interstitial H near the interface of Hf0.5Zr0.5O2/SiO2 on Si(001), 0.3 Å into the amorphous SiO2 from interface 4, the lower (001) face of Si against SiO2, bonded to 1 O at charge +1, bonded to 1 Si at charge -1 by HISS (remark: one site in one model; shallow levels aren't counted; its depth differs with its charge) -> thermodynamically stable charge state with the Fermi level at the Si valence band maximum 1 e, stable charge state at the Si CBM -1 e
amorphous-phase InGaZnO4, O atom (neighbours Ga at 1.85 Å (which has 3 O), Ga at 1.90 Å (4 O), In at 2.19 Å (5 O); 3.07 Å from the defect) at an O vacancy (charge +1; the missing O was bonded to 1 In, 1 Ga and 2 Zn; nearest metals Ga at 1.9 Å, Zn at 2.2 Å, Zn at 2.3 Å, In at 2.5 Å and Zn at 3.3 Å) by LAK on r²SCAN geometries (remark: not checked against measurements; a learned potential made the glass; it may ionize in a larger cell; this form is never the stable one in HSE06) -> one-third of the trace of the ¹⁷O hyperfine tensor -68.9 MHz, smallest-magnitude principal value of the ¹⁷O hyperfine tensor -60.9 MHz, intermediate-magnitude principal component of the oxygen-17 hyperfine interaction -61.0 MHz, largest-magnitude principal value of the ¹⁷O hyperfine tensor -84.9 MHz